D019 Fe3Ge [P63/mmc], (10-10) surface, 13.1 Å film by r2SCAN (remark: doubtful: it includes the strain energy of another functional's geometry) → γ$_{surf}$ 1.4 J/m2
HfRuSb [F-43m], (110) surface, 4.4 Å film by PET-OMat-S (machine-learned potential) → γ$_{surf}$ 1.3 J/m2